DFT results

| formula | symmetry | system | method | remark | result |
|---|---|---|---|---|---|
| LiMg$_2$Mn$_3$O$_8$ | #160 | - | WC | - | average DOS within approximately ±0.4 eV of the Fermi level 0.224 states/eV per atom; spin polarization ratio near the Fermi energy -82.83 %; maximum atom-resolved spin moment 2.201 μ_B |
| CuIn$_2$Te$_4$ | #82 | - | PBE+D3(BJ) | doubtful | average DOS within approximately ±0.4 eV of the Fermi level 0.442 states/eV per atom |
| Ti$_3$MoAl$_8$ | #44 | Ga$_{\mathrm{Al}}$ defect (site 5 of 8), 12.5% Ga substitution | DFT (PBE) | - | average DOS within approximately ±0.4 eV of the Fermi level 0.550 states/eV per atom |
| PdZn$_3$ | #187 | - | DFT (r2SCAN) | - | average DOS within approximately ±0.4 eV of the Fermi level 0.347 states/eV per atom |
| SnGe$_3$ | #156 | neutral V$_{\mathrm{Ge}}$ defect (next to 4 Ge), calculated in a cell of 36 atoms | DFT (r2SCAN) | - | average DOS within approximately ±0.4 eV of the Fermi level 0.179 states/eV per atom |
| WReO$_6$ | #51 | Cl$_{\mathrm{O}}$ defect (site 5 of 5), site fraction 1/24 | DFT (r2SCAN) | doubtful | average DOS within approximately ±0.4 eV of the Fermi level 0.153 states/eV per atom |
| LaRu$_3$GeSi | #188 | As$_{\mathrm{Ge}}$ defect, 25% As substitution | DFT (PBEsol) | doubtful: the cell's symmetry or starting geometry may have kept it from a lower structure | average DOS within approximately ±0.4 eV of the Fermi level 0.831 states/eV per atom |
| post-perovskite CaIrO$_3$ | - | - | SCAN | - | average DOS within approximately ±0.4 eV of the Fermi level 0.286 states/eV per atom; spin polarization ratio near the Fermi energy -45.69 %; maximum atom-resolved spin moment 0.610 μ_B |
| anti-NiAs-type NbN | - | neutral N$_{\mathrm{i}}$ defect, calculated in a cell of 36 atoms | DFT (PBEsol) | - | average DOS within approximately ±0.4 eV of the Fermi level 0.207 states/eV per atom |
| TaTi3C4 | C2/m | - | revTPSS | - | average DOS within approximately ±0.4 eV of the Fermi level 0.225 states/eV per atom |
| VWTa2Ge2Si6 | I4mm | - | revTPSS | - | average DOS within approximately ±0.4 eV of the Fermi level 0.289 states/eV per atom |
| Hf2CSn MAX phase | P63/mmc | neutral Hf vacancy, 32-atom cell | DFT (PBE) | doubtful | average DOS within approximately ±0.4 eV of the Fermi level 0.299 states/eV per atom |
| SiC | #25 | Ga$_{\mathrm{C}}$ defect (next to 4 C), 1-in-16 doping, with +2.4% equibiaxial strain parallel to (010) | TPSS | - | average DOS within approximately ±0.4 eV of the Fermi level 0.100 states/eV per atom |
| HfTa$_2$NbC$_4$ | #2 | - | RPBE | - | average DOS within approximately ±0.4 eV of the Fermi level 0.310 states/eV per atom |
| NaPt$_3$B | #191 | - | DFT (PBEsol) | - | average DOS within approximately ±0.4 eV of the Fermi level 0.286 states/eV per atom |
| zeta′-Au$_5$Sn | - | - | DFT (PBEsol) | - | average DOS within approximately ±0.4 eV of the Fermi level 0.270 states/eV per atom |